monoclinic tritin octafluoride in #14; HSE06; calculated maximum gap around the Fermi energy: 4.467 eV; calculated E_gap (HOMO-LUMO): 4.467 eV